Simulation summary

Q: What does transition-state theory on rev-vdW-DF2//r2SCAN+rVV10 give for the reaction Ru(dmbd)(CO)3 → Ru(dmbd)(CO)2* + CO (Ru(dmbd)(CO)3 = tricarbonyl(2,3-dimethylbutadiene)ruthenium) on Si(100)-(2×1), with one H on each dimer atom (1.18 nm² cell, gas at 10 Pa) (remark: this method missed its lab check on sticking probabilities; with estimated vibrations)?
A: The Arrhenius activation energy for reaction from the adsorbed state (250 °C) is 1.63 eV, the decadic logarithm of the rate coefficient in s⁻¹ for reaction out of the adsorbed state at 250 °C is -1.8, the base-10 logarithm of the reverse rate coefficient in s⁻¹ at 250 °C is 4.9 and the log10 of the reactive uptake coefficient at 250 °C is -15.7.

Q: What does ωB97M-V//ωB97X-D3(BJ) give for gaseous MoMeCl2 (name: dichloro(methyl)molybdenum)?
A: The ground-state spin multiplicity (2S + 1) is 4.

Task: estimate the RPBE ΔSCF on r2SCAN+rVV10 geometries result for a Si atom (bonded to 3 C and Cl) of intact adsorbed SiMe3Cl on clean (100) surface of TiN (adsorbate coverage of 0.86 per nm²) (remark: not checked against measurements; at best metastable, as a reacted form is lower; the hole is probably overscreened in this small cell).
Answer: Si 2p3/2 XPS chemical shift vs. Si bonded to 3 C and Cl in TMCS vapor with the work function of the adsorbate-free surface added -1.69 eV

Task: estimate the rev-vdW-DF2 result for SiO/IrAl(110) with mixed Al/Ir termination (remark: a pose that displaces a surface atom is lower).
Answer: d(Si_ads–Ir_surf), shortest 2.36 Å, d(Si_ads–Al_surf), shortest 2.85 Å and adsorbate O–Si bond length 1.53 Å

Q: What does LAK on r2SCAN geometries give for an O vacancy (charge +1; the missing O was bonded to 2 In and 1 Ga; nearest metals Ga at 1.7 Å, In at 1.9 Å, In at 2.4 Å, Zn at 3.2 Å and Zn at 3.3 Å) in amorphous phase of InGaZnO4 (3 K/ps quench) (remark: not checked against measurements; a learned potential made the glass; this form is never the stable one in HSE06)?
A: The In, Ga and H hyperfine-induced ESR width (SD of the full spectrum about its centre) is 109.7 mT, the standard deviation σ of the entire In, Ga and H hyperfine pattern in ESR after removing the nucleus with the largest contribution is 47.0 mT and the spin participation number divided by the number of atoms in the cell (N ≈ 170) is 0.052.

Task: estimate the ωB97M-V//ωB97X-D3(BJ) result for the ionizing electron–Zn(SH)2 collision producing Zn(SH) + SH⁺ + 2e in the gas phase (remark: not checked against measurements).
Answer: 0 K thermochemical threshold energy 13.98 eV

Task: estimate the ωB97M-V//r2SCAN+rVV10 result for the reaction C4H7O2* + H* → nPrCOOH at a full inhibitor layer of butanoic acid (bound by nPrCOOH + OH* → C4H7O2* + H2O; 3.4 per nm²) on amorphous SiO2 with 4.1 OH per 100 Å² of surface (lateral cell area: 1.45 nm²) (remark: r2SCAN+rVV10 missed its lab check on layers' densities and losses; one patch of a glass that a learned potential made; the slab has a lower form).
Answer: energy of reaction to the separated products 1.64 eV

Q: What does PBE0-D3(BJ)/SMD//B3LYP-D4 give for the aqueous cleavage of the Si-N bond of Si(OH)3-N(SiH3)2 (a cluster model of silicon nitride) by NH2O⁻ (3 further explicit waters, etchant at 1 mol/L, associative path) (remark: this method missed its lab check; ωB97M-V's Si-N barriers are far below those from measured etch rates)?
A: The Gibbs energy of activation at 25 °C taken as the largest increase from the reactants or any preceding minimum is 78.9 kJ/mol and the log10 of the reaction rate per bond in 1/s from the Eyring equation at 25 °C with 1 M etchant is -1.0.

Task: estimate the scalar-relativistic ωB97M-V result for a two-atom system of uncharged As and Au in free space (most stable electronic state found, E = 0 for the dissociated atoms) (remark: not checked against measurements).
Answer: V(r = 1.4 Å) 31.37 eV, V(r = 1.5 Å) 18.80 eV, V(r = 1.6 Å) 10.74 eV, V(r = 1.8 Å) 2.318 eV, V(r = 2 Å) -0.947 eV and V(r = 2.2 Å) -1.998 eV

Q: What does HSE06 give for migration of the Mn interstitial in wurtzite gallium nitride [P6_3mc] (path: the lowest for long-range travel within one plane, charge +2) (remark: a rival form or path lies close; the supercell may bias an open shell's anisotropy; not checked against measurements)?
A: The lowest principal component of the activation elastic dipole tensor, transition state minus the orientation average of the ground state (positive if the crystal expands) is -0.1 eV, the middle eigenvalue of ΔP = P_saddle − ⟨P_ground state⟩, with ⟨ ⟩ the average over orientations (positive for lattice expansion) is 0.6 eV and the largest principal value of the saddle-point elastic dipole tensor relative to the orientationally averaged ground-state dipole tensor (positive for lattice expansion) is 17.0 eV.

Q: What does r2SCAN-D4//ωB97X-D3(BJ) give for gaseous TeMe(SMe) (name: (methanethiolato)(methyl)tellurium) (remark: not checked against measurements)?
A: The IP_vert is 8.00 eV, the adiabatic ionization potential is 7.47 eV, the EA_ad is 0.71 eV and the vertical detachment energy (VDE) of the anion is 1.54 eV.

Task: estimate the ωB97M-V//ωB97X-D3(BJ) result for the gas-phase dipolar dissociation e⁻ + Mo(SiH3)F5 → MoF5⁻ + SiH3⁺ + e⁻ (remark: not checked against measurements).
Answer: 0 K thermochemical threshold energy 5.60 eV

Task: estimate the rev-vdW-DF2 result for Ru(dmbd)(CO)3 adsorbed on Ru(0001) precovered with 5.0 O per nm² (1.59 nm² cell, dmbd: 2,3-dimethylbutadiene) (remark: this method missed its lab check on clean surfaces; a ligand is bound by another atom than usual; an adsorbed state may be short-lived).
Answer: E_ads − E_ads(clean surface), positive if weaker 0.75 eV

Task: estimate the HSE06 on r2SCAN geometries result for an O atom (bonded to 2 In, 1 Ga and 1 Zn at 1.85 to 2.47 Å) in non-crystalline In–Ga–Zn oxide with [In]:[Ga]:[Zn] = 1:1:2 (pristine, quenched model 3) (remark: such values missed their lab check; a learned potential made the glass).
Answer: ¹⁷O quadrupolar coupling constant C_Q 1.43 MHz

Task: estimate the rev-vdW-DF2 result for one P-for-Si substitution 0.4 Å deep in TaSi2(10-12) with Si termination.
Answer: h_P above the clean-surface top atomic plane -0.40 Å, deviation of the phosphorus atom from the regular lattice position 0.07 Å, shortest P–Si distance 2.44 Å, shortest P–Ta distance 2.59 Å, net charge on phosphorus (Bader partitioning) -0.92 e and maximal displacement magnitude among host atoms 0.08 Å

Q: What does a mean-field microkinetic model on optB88-vdW//rev-vdW-DF2 (worse than guessing on published processes) give for RuSi deposition on (110)-oriented, Ru/Si-terminated CsCl-type RuSi by thermal ALD with RuF5, SiCl4 and H2 dosed in that order (doses: 10 Pa for 2 s then 100 Pa for 10 s then 100 Pa for 10 s, with 5 s purges) (remark: this model missed its lab check; saturation is unsure, as dense layers rebuild the surface; no growth of RuSi; that may be false, as this functional puts deposition too far uphill; a gap in growth may be false, as a full layer can jam in the model)?
A: The net Ru gain per ALD cycle at a substrate temperature of 300 °C is 0.0065 atoms/nm² and the net Si gain per ALD cycle at a substrate temperature of 300 °C is 0.00 atoms/nm².

Task: estimate the PBEsol result for Al vacancy in Al6Re [Cmcm] (remark: the same calculation in r2SCAN missed its lab check on diffusion in compounds).
Answer: effective defect formation energy in the stoichiometric compound at 300 °C 1.25 eV

Task: estimate the r2SCAN-D4/SMD//B3LYP-D4 with no outer waters and a literature proton hydration energy result for the aqueous half-reaction [Ir(NH3)2(H2O)4]⁴⁺ + e⁻ ⇌ [Ir(NH3)2(H2O)4]³⁺ (remark: the same calculation in ωB97M-V/SMD missed its lab check; the method's mean absolute error on like measurements is 0.26 V).
Answer: E° vs SHE 2.66 V

Task: estimate the LDA result for Lu-doped wurtzite AlN with Lu on 50% of cation sites (0 GPa, Al24Lu24N48 quasirandom supercell, single configuration) (remark: the same calculation in r2SCAN+rVV10 missed its lab check).
Answer: ε∞ perpendicular to c 5.81 and high-frequency relative permittivity ε∞ along c 6.14

Q: What does optB88-vdW//rev-vdW-DF2 give for cyclo[C(CH2CH3)CH2CH2CHCH] adsorbed on Rh(111) (remark: the same calculation in rev-vdW-DF2 missed its lab check)?
A: The formation energy w.r.t. CH4(g) + H2(g) is 4.61 eV.

Q: What does r2SCAN-D4//ωB97X-D3(BJ) give for the appearance of Te⁺ from gas-phase TeS under electron impact (co-products: S + 2 e⁻) (remark: not checked against measurements)?
A: The 0 K thermochemical threshold energy is 12.55 eV.

Task: estimate the HSE06 on r2SCAN geometries result for slip along [001] on the (010) plane of tetragonal germanium dioxide (GeO2) [P4_2/mnm] (interplanar spacing 0.49 Å at the slip plane) (remark: not checked against measurements).
Answer: γ_usf with in-plane atomic positions held fixed and relaxation along the plane normal 3308 mJ/m²

Q: What does rev-vdW-DF2 give for TaF2* on the N-terminated ε-TaN(10-11) surface (remark: this method missed its lab check)?
A: The formation energy relative to Ta(s), HF(g) and H2(g) is -3.65 eV.

Q: What does r2SCAN + spin-orbit coupling + Boltzmann transport with a constant mean free path give for orthorhombic Ba2MgIr4Ge4 [Cmcm] (r2SCAN-relaxed structure, b < a < c) (remark: the same calculation in r2SCAN missed its lab check; a component's sign depends on the scattering that is assumed; so anisotropic that a polycrystal's value can lie far from the mean)?
A: The ordinary Hall coefficient R0 at 295 K in a weak field parallel to a (negative for electron-like carriers) is 10.5 ×10⁻¹⁰ m³/C, the low-field Hall coefficient R0 for H ∥ b at T = 295 K is 1.09 ×10⁻¹⁰ m³/C, the low-field ordinary Hall coeff. (295 K, B ∥ c, n-type negative) is 4.10 ×10⁻¹⁰ m³/C and the ordinary RH at 295 K (low-field limit, directional average, negative if electron-like) is 5.24 ×10⁻¹⁰ m³/C.